crystal  space group  system  functional  remark  computed electronic band gap [eV]  experiment
ordered Ba0.25Ca0.75S  Cmmm, #65  +4.5% shear strain between [001] and [100]  r²SCAN  -  2.56  -
CrIr2  C2/m, #12  -  HSE  -  0.00  -
alpha-Bi2O3  P21/c  +0.8% biaxial strain in the (001) plane  HSE  -  3.38  unstrained Bi2O3 (P21/c): band gap = 2.8 eV (approximate)
Zr2CoRh  P4/mmm, #123  -  AM05  -  0.00  -
Sr2CN2O  R-3m, #166  -  r²SCAN  -  4.03  -
AgZnAlS3  Cm  -  evGW0@r2SCAN  -  2.80  -
Ni3O4  Cmmm, #65  -  r2SCAN+rVV10  not the ground state; doubtful  0.00  -
CaInSiH  P3m1  -  r²SCAN  -  0.60  -